DFT results

r²SCAN+rVV10 gives the reaction Hf(NEtMe)4 → HfC12H32N4(H)* (in which the surface's O-H bond parts, with what it took from the surface in brackets; Hf(NEtMe)4 = tetrakis(ethylmethylamido)hafnium) at a full inhibitor layer of (dimethylamino)trimethylsilane (bound by SiMe3(NMe2) + H* → SiC3H9* + C2H7N; 2.5 per nm²) on OH-terminated amorphous HfO2 (6.7 OH nm⁻²) (1.19 nm² supercell) (remark: not checked against measurements; a product has no bond to the surface, and might desorb; one patch of a glass that a learned potential made) a reaction energy from the separated reactants to the adsorbed products of -0.58 eV. optB88-vdW//rev-vdW-DF2 gives the reaction C2H4* → CH2CH* + H* on Al/Sc-terminated Al3Sc(111) (remark: not checked against measurements) a reaction energy at infinite separation of the adsorbed species of 0.18 eV. RPBE//rev-vdW-DF2 predicts that AlClI2(a) → AlI2(a) + Cl(a) on the Al-terminated (110) face of Al3Ti (remark: this method puts whole depositions too far uphill) has a reaction energy at infinite separation of the adsorbed species of 0.02 eV. rev-vdW-DF2 gives the reaction MoI4* → MoI3* + I* on Mo/Si-terminated tetragonal MoSi2(110) (remark: this method puts whole depositions too far uphill) a reaction energy at infinite separation of the adsorbed species of 0.32 eV. r²SCAN+rVV10//rev-vdW-DF2 gives the I-transfer step from adsorbed AlHI to the Mo(110) surface, AlHI* → AlH* + I* (remark: this method puts whole depositions too far uphill; an adsorbate has partly split) a reaction energy at infinite separation of the adsorbed species of -0.39 eV. optB88-vdW//r²SCAN+rVV10 predicts that the reaction O-[C3H9Si]* + Si2Cl6 → O-Si(SiCl3)Cl2* + [C3H9Si]Cl at a full inhibitor layer of (dimethylamino)trimethylsilane (bound by SiMe3(NMe2) + H* → SiC3H9* + C2H7N; 2.8 per nm²) on OH-terminated amorphous SiO2 (4.1 OH nm⁻²) (1.45 nm² supercell) (remark: not checked against measurements; one patch of a glass that a learned potential made; the slab has a lower form) has a reaction energy from the separated reactants to the adsorbed products of -0.40 eV and a ΔE_r for non-interacting reactants going to non-interacting products of 0.05 eV. RPBE//rev-vdW-DF2 predicts that the reaction CH3CH2CH2C* → CH3CH2CHC* + H* on Si-terminated Mo3Si(110) (remark: not checked against measurements) has a reaction energy at infinite separation of the adsorbed species of 0.37 eV. HSE06-D3(BJ)//r²SCAN+rVV10 gives the reaction Be (adatom) + Ga (top layer) → Be (top layer) + Ga (adatom) (an adatom's exchange into the top layer) on clean GaAs (110) facet (1.35 nm² surface cell) (remark: not checked against measurements) an E_rxn of -0.85 eV. r²SCAN+rVV10//rev-vdW-DF2 predicts that the reaction Ru(EtCp)(dmpd)* → Ru(CH3C(CH)CHC(CH2)CH3)(EtCp)* + H* on Ru(0001) (dmpd: 2,4-dimethylpentadienyl) (remark: this method puts whole depositions too far uphill; an adsorbed state has a lower form, perhaps behind a barrier) has a reaction energy at infinite separation of the adsorbed species of -3.11 eV. rev-vdW-DF2 predicts that the Cl-transfer step from adsorbed BHCl2 to the Co(0001) surface, BHCl2* → BHCl* + Cl* (remark: not checked against measurements) has a reaction energy at infinite separation of the adsorbed species of -0.56 eV. rev-vdW-DF2 gives the reaction Al(N(CH3)2)2Cl* → Al(N(CH3)2)Cl* + N(CH3)2* on Al-terminated θ-CuAl2(001) (remark: this method puts whole depositions too far uphill) a reaction energy at infinite separation of the adsorbed species of 0.28 eV. RPBE//rev-vdW-DF2 predicts that the surface dissociation step CH3NH2* + * → CH2NH2* + H* on Co/Si-terminated CoSi2(110) (remark: not checked against measurements) has a reaction energy at infinite separation of the adsorbed species of 0.37 eV. HSE06-D3(BJ)//r²SCAN+rVV10 predicts that the reaction O-H* + MoCl5 → O-MoCl4* + HCl on OH-terminated amorphous Ta2O5 (4.7 OH nm⁻²) (1.27 nm² supercell) (remark: not checked against measurements; one patch of a glass that a learned potential made; other bonds change too; the slab has a lower form) has a reaction energy from the separated reactants to the adsorbed products of -2.53 eV, a ΔE_r for non-interacting reactants going to non-interacting products of -2.26 eV and a product desorption energy of 0.26 eV. optB88-vdW//rev-vdW-DF2 predicts that the reaction SiClF3* → SiF3* + Cl* on Si/Ti-terminated C54-TiSi2(131) (axes a < b < c) (remark: not checked against measurements) has a reaction energy at infinite separation of the adsorbed species of -1.86 eV. RPBE//rev-vdW-DF2 gives the H-transfer step from adsorbed CH3CH2C(O)CHCHC to the Rh(211) surface, CH3CH2C(O)CHCHC* → CH3CHC(O)CHCHC* + H* (remark: not checked against measurements) a reaction energy at infinite separation of the adsorbed species of -0.02 eV. rev-vdW-DF2//r²SCAN+rVV10 predicts that the reaction SiH2I2 → SiH2I* + I* at a full inhibitor layer of butanethiol (bound by BuSH → C4H9S* + ½ H2; 6.1 per nm²) on Cu (111), bare (1.48 nm² supercell) (remark: not checked against measurements; other bonds change too; the inhibitors move aside, over an unknown barrier) has a reaction energy from the separated reactants to the adsorbed products of 1.89 eV. r²SCAN+rVV10//rev-vdW-DF2 gives decomposition of B2* to 2 B* on Al-terminated Al3Ta(110) (remark: not checked against measurements) a reaction energy at infinite separation of the adsorbed species of 1.76 eV. PBE0-D3(BJ) on r²SCAN+rVV10 geometries predicts that the reaction Al-O + HBr → Al-Br + H-O of one molecule with one Al-O bond in amorphous Al2O3 (at one 1.77 Å bond picked for a low transition state, with the attacked Al bonded to 4 O, and the leaving O to 3 Al at angles of 91° and 138° to the bond) (remark: the same calculation in r2SCAN+rVV10 missed its lab check on reaction energies; a learned potential made the glass; other bonds change too; the search is unsure in glasses with a metal; the molecule falls apart with no barrier; the attacked bond doesn't fully break) has a net reaction energy E_rxn (reference: molecule in vacuum and empty glass matrix, negative values favorable) of -0.09 eV. optB88-vdW//r²SCAN+rVV10 gives the reaction Hf(NO3)4 → HfN3O9* + NO3* (in which further bonds part too) on clean TiN(100) (1.16 nm² supercell) (remark: not checked against measurements; other bonds change too) a reaction energy from the separated reactants to the adsorbed products of -7.69 eV. optB88-vdW//rev-vdW-DF2 predicts that the reaction MoO(NH2)* → MoO(NH)* + H* on Mo/N-terminated β-Mo2N(001) (remark: this method puts whole depositions too far uphill) has a reaction energy at infinite separation of the adsorbed species of 0.03 eV. RPBE//rev-vdW-DF2 gives the reaction Al(Me-amd)I* → AlI* + Me-amd* on Al/Rh-terminated RhAl(110) (Me-amd: N,N'-dimethylacetamidinate) (remark: this method puts whole depositions too far uphill; a pose with a barely broken bond is lower) a reaction energy at infinite separation of the adsorbed species of 0.82 eV. optB88-vdW//rev-vdW-DF2 predicts that the reaction Pt(acac)2* + H* → Pt(acac)* + Hacac* on Si-terminated PtSi(011) (axes b < a < c) (Hacac: acetylacetone (enol), acac: acetylacetonate) (remark: this method puts whole depositions too far uphill) has a reaction energy at infinite separation of the adsorbed species of -2.54 eV. optB88-vdW//rev-vdW-DF2 gives C2* → 2 C* on the Al/Ni-terminated NiAl(110) surface (remark: not checked against measurements) a reaction energy at infinite separation of the adsorbed species of 0.33 eV. RPBE//rev-vdW-DF2 gives the reaction CH3N(C)CH2CH(CH2)O* → CH3N(C)CH2CHCH2* + O* on Ni(111) (remark: not checked against measurements) a reaction energy at infinite separation of the adsorbed species of -0.68 eV.